When the reaction of HF(aq) with the low-k SiOCH model cluster Si(CH₃)F₂-OSiH₃ that cleaves the Si–O bond (extra explicit waters: 3, etchant: 1 M, mechanism: associative) is calculated with ωB97M-V/SMD//B3LYP-D4 (remark: this method missed its lab check), the ΔE_el(separated reactants → reactant complex) is -18.5 kJ/mol, the electronic energy of the first transition structure (Si–F formation accompanied by 2 H transfers) measured from the reactants at infinite separation is -5.9 kJ/mol, the electronic energy change from the separated reactants to the first intermediate (adduct) is -20.5 kJ/mol, the TS2 electronic energy (H transfer, vs. free reactants) is -4.1 kJ/mol, the E_elec rel. to isolated reactants (2nd intermediate, adduct) is -11.8 kJ/mol and the E_elec(TS3, Si–O cleavage) − ΣE_elec(isolated reactants) is -10.6 kJ/mol.
We ran HSE06 on the Sn–Mg complex (SnZn–MgZn) in wurtzite zinc oxide (charge +1, spin 1/2, about Cs symmetry, nucleus: O with 1 Mg at 1.96 Å and 3 Zn at 1.97 to 2.02 Å, 3.18 Å from the atom with the most spin) (remark: probably depends on the cell's size) and found that its p contribution to the site's PAW-sphere spin magnetisation is 0.005 electrons.
We ran r2SCAN+rVV10 on the short-circuited Ni/o-HfO₂/Ni heterostructure (polar Pca2_1 phase, all layers (111)-oriented) (film: 6 cation layers, single domain, electrodes: FCC Ni strained to film, interfaces: abrupt, polarization reference: cubic fluorite) (remark: this method missed its lab check; includes any change in the interface's bonding) and found that its n-type SBH difference between polarization states (away from minus toward the electrode) is -0.08 eV and its effective screening length of the electrodes is -0.011 Å.
When a substitutional Tc impurity (TcC) in cubic diamond (carbon) (charge +1, spin 1, about Td symmetry, nucleus: C with 4 C at 1.54 to 1.56 Å, 2.96 Å from the atom with the most spin, mean of 12 alike) is calculated with HSE06, the carbon-13 contact hyperfine coupling is -0.86 MHz, the dipolar ¹³C hyperfine coupling constant T (A∥ = a_iso + 2T) is 0.70 MHz, the local spin population from Voronoi analysis is 0.000 electrons and the p contribution to the site's PAW-sphere spin magnetisation is -0.001 electrons.
We ran r2SCAN on a Zn atom (bonded to 5 O; 3.16 Å from the defect) at an O vacancy holding one H (charge -1; as H on metal; the missing O was bonded to 1 Ga and 3 Zn; nearest metals Zn at 1.3 Å, Ga at 1.7 Å, Zn at 2.0 Å, Zn at 2.1 Å and Zn at 3.2 Å) in amorphous Ga-Zn oxide (Ga:Zn = 1:2) (remark: such values missed their lab check; a learned potential made the glass; it may ionize in a larger cell; metals trap two of the electrons, and in HSE06 such forms are almost never as stable as charge +1) and found that its ⁶⁷Zn NQCC (C_Q) is -22.4 MHz and its asymmetry parameter η of the electric field gradient tensor is 0.58.
When the etch step (*Si)3Si• + C2F6(g) → (*Si)3SiF + CF3(CF2)(g) (the dangling bond taking F from C2F6) on H-terminated Si(111) (one H per surface Si atom) (simulation cell of 1.15 nm²) is calculated with HSE06-D3(BJ)//r2SCAN+rVV10 with a ωB97M-V cluster correction (remark: not checked against measurements), the pre-reaction adsorption energy (negative = favorable) is -0.15 eV, the overall reaction energy (isolated reactants to isolated products) is -0.42 eV, the ΔE (separated reactants → adsorbed products) is -0.63 eV and the E_des of the gaseous product is 0.21 eV.
We ran r2SCAN molecular dynamics on the recoil ejection of Si(OH)2 from the surface of HF-modified (0.7 nm⁻²) reconstructed a-SiO₂ surface with OH (16.64 eV recoil of Si(OH)₂ as a whole along the outward surface normal, 2 Si-O bonds to the surface, Si 2.52 Å below the highest atom, 1.45 nm² cell, 0 K, single trajectory, departing fragment = kicked atoms plus any ligands still attached, minus any atoms that broke away) (remark: a learned potential made the glass) and found that its peak retarding force on the leaving fragment is 6.76 eV/Å and its height gained by the departing fragment at the maximum pull-back force is 1.00 Å.
When the etch step (*Ge)GeH2Cl → *GeH + GeHCl(g) (GeHCl leaving) on H-terminated Ge(111) (one H per surface Ge atom) (simulation cell of 1.25 nm²) is calculated with r2SCAN+rVV10 (remark: its k-points omit Γ, so the gap may be too wide), the pre-reaction highest occupied energy level of the slab with respect to vacuum is -4.93 eV, the lowest unoccupied level of the slab relative to the vacuum level before reaction is -3.44 eV, the highest occupied orbital energy ε_HOMO of the slab relative to E_vac (post-step, any volatile product removed) is -4.69 eV and the lowest unoccupied energy level of the slab relative to vacuum after the reaction step and removal of any gaseous product is -3.20 eV.
When the vacancy–Zn complex (VIn–ZnIn) in bixbyite indium oxide (most stable configuration of each charge state) is calculated with DD-r2SCAN (remark: not checked against measurements), the relaxation volume (charge state -1, electron reservoir at the VBM) is -1.5 Å^3 and the relaxation volume ΔV_rel of the -1 charge state, Fermi energy at the conduction band edge is -7.2 Å^3.
We ran r2SCAN with HSE06 band edges on substitutional B on the As site (BAs) in cubic ordered In₀.₂₅Al₀.₇₅As (P4̄3m) (chemically ordered alloy, elemental reservoirs (Δμ_i = 0 for all species)) (remark: not checked against measurements) and found that its ΔH_f (E_F = E_VBM + E_g/2) is 2.97 eV and its most stable charge state with the Fermi level at midgap is -2 e.
When a Ga atom (bonded to 5 O; 3.36 Å from the defect) at an O vacancy holding one H (charge +1; as H on metal; the missing O was bonded to 2 In and 1 Ga; nearest metals Ga at 1.9 Å, In at 2.3 Å, In at 2.6 Å, In at 3.2 Å and In at 3.4 Å) in a-InGaO (In:Ga = 2:1) is calculated with HSE06 on r2SCAN geometries (remark: such values missed their lab check; a learned potential made the glass), the C_Q(⁷¹Ga) is -13.0 MHz.
When one rhodium atom incorporated on the titanium sublattice of TiSi at 5.1 Å below the Si/Ti-terminated (210) face (axes b < c < a) is calculated with r2SCAN+rVV10 on rescaled rev-vdW-DF2 geometries (remark: the same calculation in rev-vdW-DF2 missed its lab check on pure metals), the substitution energy of Rh for Ti relative to bulk Rh and bulk Ti is 1.31 eV.
When the band of the symmetric Ta-N stretch of NH bonded to three Ta (mixed with the skeletal bend at NH bonded to three Ta; 11 modes per cell) on θ-TaN(0001), with a full layer of NH in the places of the next N (in-plane cell area of 0.9 nm²) is calculated with rev-vdW-DF2 (remark: an idealized termination), the d_avg of the bonds involved in the stretching mode is 2.100 Å.
We ran HSE06 on the Zn–Si complex (ZnGa–SiGa) in beta-gallium oxide (C2/m) (charge +1, spin 1/2, on the Ga site with 4 O at a mean 1.84 Å and the Ga site with 4 O at a mean 1.84 Å, about C1 symmetry, nucleus: Ga with 4 O at 1.81 to 1.91 Å, 1.91 Å from the atom with the most spin) (remark: the isotropic part lacks core polarization) and found that its isotropic hf interaction constant a of ⁶⁹Ga is -66.8 MHz and its Ga-69 dipolar hyperfine constant A_dip (A∥ = A_iso + 2A_dip) is -0.98 MHz.
We ran PBEsol on the band of the O-H stretch of hydrogen-bonded OH bonded to two Hf (the lower in wavenumber of 2 such; one mode per cell) at the reacting site after the step O-H* + MoOCl4 → O-MoOCl3* + HCl on hydroxylated monoclinic HfO2(-111), with 2.3 terminal OH and 2.3 bridging OH per nm² (1.3 nm² cell) (remark: not checked against measurements; other bonds also changed, which the equation doesn't show; the product may have lower forms; rough, from few k-points) and found that its integrated IR absorption intensity per cell, summed over both in-plane polarisations is 2600 km/mol.
When an O vacancy with added S near the interface of orthorhombic Hf₀.₅Zr₀.₅O₂(100) on amorphous SiO₂ (in o-Hf₀.₅Zr₀.₅O₂, 0.7 Å away from interface 1) is calculated with HISS (remark: one site in one model; a metastable level in HSE06; the defect moves or rebonds away from this site; includes a wider rearrangement of the stack; the same calculation in HSE06 missed its lab check), the E(+6/+5) − E_v, orthorhombic Hf₀.₅Zr₀.₅O₂ is 3.55 eV and the E(+5/+4) − E_v, orthorhombic Hf₀.₅Zr₀.₅O₂ is 2.14 eV.